First-principles data

r²SCAN predicts that PbZr3O8 [I-42m] (at 300 K) has a lattice thermal conductivity within one 100 nm grain (a) of 2.2 W/(m K), a lattice thermal conductivity within one 100 nm grain (b) of 2.2 W/(m K) and a lattice thermal conductivity within one 100 nm grain (c) of 1.6 W/(m K).